Simulation summary

Mg3HgSe4 in P-43m, (100) surface, ending in Hg (out of MgHg) over 2 Se, from the bulk band edges; HSE06; ionisation energy 6.5 eV
Co2CaCl6 in C2/m, #12; r2SCAN+U+rVV10; calculated min. direct gap 3.42 eV
olivine magnesium orthogermanate, Al substitutional on Ge (AlGe); r2SCAN with HSE06 band edges (remark: further charges may be stable); acceptor ionization energy (0/-1) 2.08 eV; E_CBM - E(0/-1) 3.40 eV
Mg2BO3F in Pnma, #62, Li substitutional on Mg (LiMg), 4c lattice site at (0.13, 0.25, 0.57) in reduced coordinates; r2SCAN with HSE06 band edges (remark: further charges may be stable); acceptor ionization energy (0/-1) 2.04 eV; E_CBM - E(0/-1) 4.50 eV
tetragonal yttrium oxide fluoride, Zr substitutional on Y (ZrY); r2SCAN with HSE06 band edges; E(+1/0) - E_VBM 5.12 eV; donor ionization energy (+1/0) 1.51 eV; acceptor ionization energy (0/-1) 5.74 eV; E_CBM - E(0/-1) 0.89 eV
α-cristobalite germanium(IV) oxide, Sb substitutional on Ge (SbGe); r2SCAN with HSE06 band edges; PL FWHM (300 K, hole capture, initial charge 0) 0.75 eV
clinopyroxene calcium magnesium disilicate, Mn substitutional on Mg (MnMg); HSE06; E(+2/+1) - E_VBM 0.90 eV; E_CBM - E(+2/+1) 6.11 eV; E(+1/0) - E_VBM 2.52 eV; donor ionization energy (+1/0) 4.49 eV
tetragonal potassium tetrahydridoborate, vacant H site (VH), at the chemical potentials of the host's decomposition phases; r2SCAN with HSE06 band edges; defect formation enthalpy with the Fermi energy at midgap 1.29 eV
NbTe2 in R3m; r2SCAN+rVV10; electron affinity (EA) of a single layer 5.10 eV; net magnetic moment of the monolayer 1 μB per formula unit; layer thickness z_max − z_min from atomic coordinates 3.66 Å; layer strain upon isolation from the bulk 0.0 %; d_interlayer (bulk) 6.95 Å; minimum interlayer atom–atom distance 3.95 Å
4H-carborundum in P63mc, #186, O-O pair (OC–OC); r2SCAN; metastable E(+3/+2) - E_VBM -0.17 eV; metastable E(+2/+1) - E_VBM 2.07 eV; metastable E(+1/0) - E_VBM 1.82 eV
CrAuTe4(10-1) in P2/m, #10, outermost layer a half layer of Cr, subsurface Te; r2SCAN+rVV10; magnetization integrated within the sphere around each topmost Cr atom 3.03 μ_B
Sr3YMg4 in P4/mmm, (100) surface, ending in half a plane of Mg over Sr3Y; r2SCAN; surface energy γ 0.7 J m⁻²
NiHf4P(001) in P4/mcc, #124, outermost layer 4 Hf, subsurface NiP; r2SCAN; work function φ 4.0 eV
baddeleyite (zirconium(IV) oxide), Ta-vacancy pair (TaZr–VZr); PBE0 (remark: the host may rearrange around Ta_Zr–v_Zr(0); the host may rearrange around v_Zr(-1); v_Zr can rearrange into a lower defect); binding energy Eb (Ta_Zr^{+1} + Va_Zr^{-1} -> (Ta_Zr–Va_Zr)^{0}, isolated defects minus complex) 0.46 eV
rhombohedral tetraaluminium tricarbide, Al-on-C antisite defect (AlC), 3a position with (x, y, z) = (0, 0, 0); r2SCAN with HSE06 band edges (remark: further charges may be stable); zero-phonon transition energy for hole capture by the q = -1 defect 1.13 eV; structural relaxation energy after a defect of charge -1 captures a hole 0.51 eV; average phonon energy for hole capture in charge state -1 56 meV; lower limit on the Huang–Rhys factor for hole capture by a center of charge -1 9.1; crossing-point barrier for nonradiative multiphonon hole capture by the center in charge state -1 0.19 eV; PL peak position for radiative hole capture by the -1 charge state 0.62 eV
Hf0.5Rh0.5Sn in P213, #198, chemically disordered alloy; r2SCAN (remark: The cell didn't keep the structure that is given, since its atoms moved up to 1.2 Å from their sites and it was strained by 5%, so its values are those of a distorted form); enthalpy of formation -0.3 eV per atom
tellurium(VI) oxide(100) in Pnna, #52, outermost layer 2 O, subsurface O; r2SCAN; energy of occupied surface states above the valence band maximum 0.58 eV; isotropic surface stress f (tensile positive) -0.7 N/m
BaMg3(CO3)4 in R32, Cl on O's site, site 9e at 0.87 0 0.5; r2SCAN with HSE06 band edges; zero-phonon transition energy for hole capture by the q = 0 defect 3.94 eV; structural relaxation energy after a defect of charge 0 captures a hole 2.54 eV; average phonon energy for hole capture in charge state 0 79 meV; crossing-point barrier for nonradiative multiphonon hole capture by the center in charge state 0 0.19 eV; PL peak position for radiative hole capture by the 0 charge state 1.40 eV; PL FWHM (300 K, hole capture, initial charge 0) 1.11 eV
Ni2FeBa2N2(110) in Cmce, #64, outermost layer BaNi, subsurface N; r2SCAN; vertical relaxation of surface barium (negative towards the centre of the slab) 0.25 Å; vertical relaxation of surface nickel (negative towards the centre of the slab) -0.15 Å
monoclinic ScSr2SbO6, Sc-on-Sb antisite defect (ScSb); r2SCAN with HSE06 band edges (remark: further charges may be stable); emission linewidth at 300 K for electron capture by the -1 charge state 0.63 eV
GaAs0.071N0.929 in P63mc, #186, chemically disordered alloy; r2SCAN; volume 12 Å^3/atom
Ga2AgAsSe2 in I-4m2, #119, vacant Se site (VSe), growth conditions giving the lowest defect formation energy; r2SCAN+rVV10 with HSE06 band edges; defect formation enthalpy with the Fermi energy at midgap 1.68 eV
Zn3Te2Se in Cc, #9, Te-on-Se antisite defect (TeSe), growth conditions giving the lowest defect formation energy; r2SCAN+rVV10 with HSE06 band edges; defect formation enthalpy with the Fermi energy at midgap 0.03 eV
ordered ZnTe0.25Se0.75 in R3m, #160, Li substitutional on Zn (LiZn), 3a position with (x, y, z) = (0, 0, 0.75); HSE06; acceptor ionization energy (0/-1) 0.08 eV; E_CBM - E(0/-1) 1.44 eV